DFT results

When Si₇C₉ (space group Pmm2) (pressurized to 2 GPa) is calculated with r2SCAN+rVV10, the d_max from C to its first coordination shell is 1.713 Å and the ΔV/V is -4.602 %.